| compound | theory | energy relative to the P21/c structure [meV/atom] |
|---|---|---|
| anatase hafnium dioxide | DFT-PBE | 1.02 |